Calculated properties

compound, space group, method, result
CsScCdBr6, P312, PBEsol, elastic tensor component C33 14.28 GPa; elastic tensor component C44 5.08 GPa; ν_VRH 0.340; v_L (polycrystal) 2.322 km/s; shear sound speed (polycrystalline) 1.143 km/s; Debye temperature from elastic wave velocities 113.8 K
YPdAgGe2, I-4m2, PBEsol, elastic tensor component C33 183.9 GPa; elastic tensor component C44 49.21 GPa; ν_VRH 0.332; v_L (polycrystal) 4.614 km/s; shear sound speed (polycrystalline) 2.316 km/s; Debye temperature from elastic wave velocities 293.3 K
Ni3Ag2Bi, P-6m2, PBEsol, elastic tensor component C33 191.3 GPa; elastic tensor component C44 30.53 GPa; ν_VRH 0.355; v_L (polycrystal) 4.129 km/s; shear sound speed (polycrystalline) 1.958 km/s; Debye temperature from elastic wave velocities 257.8 K
HfZr2Ru3, P4/mmm, HSE06, elastic tensor component C33 403.9 GPa; elastic tensor component C44 88.42 GPa; ν_VRH 0.272; v_L (polycrystal) 5.688 km/s; shear sound speed (polycrystalline) 3.186 km/s; Debye temperature from elastic wave velocities 410.2 K
Ti3MoN4, P-6m2, PBEsol, elastic tensor component C33 828.0 GPa; elastic tensor component C44 173.0 GPa; ν_VRH 0.242; v_L (polycrystal) 9.331 km/s; shear sound speed (polycrystalline) 5.442 km/s; Debye temperature from elastic wave velocities 846.9 K
Ba2LaS3, P-3m1, PBEsol, elastic tensor component C33 91.50 GPa; elastic tensor component C44 46.24 GPa; ν_VRH 0.269; v_L (polycrystal) 4.553 km/s; shear sound speed (polycrystalline) 2.560 km/s; Debye temperature from elastic wave velocities 276.9 K
WPd3, P63/mmc, HSE06, elastic tensor component C33 433.9 GPa; elastic tensor component C44 73.45 GPa; ν_VRH 0.334; v_L (polycrystal) 5.082 km/s; shear sound speed (polycrystalline) 2.539 km/s; Debye temperature from elastic wave velocities 345.9 K
Li2CdZnAs2, R3m, LDA, elastic tensor component C33 121.3 GPa; elastic tensor component C44 37.12 GPa; ν_VRH 0.238; v_L (polycrystal) 4.653 km/s; shear sound speed (polycrystalline) 2.729 km/s; Debye temperature from elastic wave velocities 342.9 K
SrMgAg2Si2, P-3m1, PBEsol, elastic tensor component C33 89.93 GPa; elastic tensor component C44 30.30 GPa; ν_VRH 0.272; v_L (polycrystal) 4.731 km/s; shear sound speed (polycrystalline) 2.646 km/s; Debye temperature from elastic wave velocities 322.3 K
SrMg6Ga2, P4/mmm, PBEsol, elastic tensor component C33 53.91 GPa; elastic tensor component C44 31.54 GPa; ν_VRH 0.248; v_L (polycrystal) 4.968 km/s; shear sound speed (polycrystalline) 2.875 km/s; Debye temperature from elastic wave velocities 333.2 K
InBiSe2, R3m, r2SCAN, elastic tensor component C33 25.78 GPa; elastic tensor component C44 8.72 GPa; ν_VRH 0.290; v_L (polycrystal) 2.447 km/s; shear sound speed (polycrystalline) 1.330 km/s; Debye temperature from elastic wave velocities 141.7 K
W2V2Ge3Si5, P4mm, PBEsol, elastic tensor component C33 424.3 GPa; elastic tensor component C44 193.8 GPa; ν_VRH 0.186; v_L (polycrystal) 6.841 km/s; shear sound speed (polycrystalline) 4.247 km/s; Debye temperature from elastic wave velocities 584.8 K
RbCuSe, P-6m2, vdW-DF, elastic tensor component C33 54.90 GPa; elastic tensor component C44 18.32 GPa; ν_VRH 0.239; v_L (polycrystal) 3.799 km/s; shear sound speed (polycrystalline) 2.225 km/s; Debye temperature from elastic wave velocities 239.1 K
WV2B6, P6/mmm, PBEsol, elastic tensor component C33 494.1 GPa; elastic tensor component C44 205.3 GPa; ν_VRH 0.220; v_L (polycrystal) 8.674 km/s; shear sound speed (polycrystalline) 5.200 km/s; Debye temperature from elastic wave velocities 855.2 K
Nb2CSb MAX phase, P63/mmc, PBEsol, elastic tensor component C33 284.0 GPa; elastic tensor component C44 121.8 GPa; ν_VRH 0.308; v_L (polycrystal) 5.942 km/s; shear sound speed (polycrystalline) 3.132 km/s; Debye temperature from elastic wave velocities 418.0 K
BaRuAs, P4/nmm, PBEsol, "elastic tensor component C33 25.41 GPa; elastic tensor component C44 7.05 GPa; polarization-averaged intraband plasma energy 2.372 eV; bare in-plane plasma frequency ω_p,ab 2.443 eV; Drude plasma energy ħω_p along the c axis 2.221 eV; ρ × λ (directional average) 26.60 10⁻¹⁶ Ω m²"